* Ba3Ag2Te4 (C2/m): r2SCAN+SOC spin splitting ΔEVB 0.00 meV, VB spin-splitting coefficient α 0.00 eV Å, spin-splitting energy ΔE (CB) 0.00 meV, conduction-band spin-splitting coefficient α 0.00 eV Å
* Tl3Sc(AsO4)2 (P-3m1): r2SCAN+SOC spin splitting ΔEVB 0.00 meV, VB spin-splitting coefficient α 0.00 eV Å, spin-splitting energy ΔE (CB) 0.00 meV, conduction-band spin-splitting coefficient α 0.00 eV Å
* RbSb (P212121): r2SCAN+SOC spin splitting ΔEVB 14 meV, VB spin-splitting coefficient α 0.47 eV Å, spin-splitting energy ΔE (CB) 17 meV, conduction-band spin-splitting coefficient α 0.24 eV Å
* Cs2NaGaP2 (Ibam): r2SCAN+SOC spin splitting ΔEVB 0.00 meV, VB spin-splitting coefficient α 0.00 eV Å, spin-splitting energy ΔE (CB) 0.00 meV, conduction-band spin-splitting coefficient α 0.00 eV Å